First-principles data

| Compound | Space group | Method | K_0 [GPa] |
|---|---|---|---|
| AgMgCsSe2 | Cmme | GGA-PBEsol | 21 |